DFT results

Calculations on an O atom (bonded to 2 In, 1 Ga and 1 Zn; 2.94 Å from the defect) at an O vacancy holding one H (charge -1; as H on metal; the missing O was bonded to 2 In, 1 Ga and 1 Zn; nearest metals In at 2.1 Å, Ga at 2.1 Å, Zn at 2.2 Å, In at 2.3 Å and Zn at 3.3 Å) in InGaZnO4 in the amorphous phase with DFT-r2SCAN (remark: not checked against measurements; a learned potential made the glass; it may ionize in a larger cell; metals trap two of the electrons, and in HSE06 such forms are almost never as stable as charge +1; without the cell's charged background, about 0.2 eV higher per unit of positive charge; with the core hole its sign may differ) yield an initial-state O 1s binding-energy shift (relative to its element's mean in the defect-free film) of 0.52 eV and an initial-state O 1s binding-energy shift (relative to the same atom without the defect) of -0.10 eV.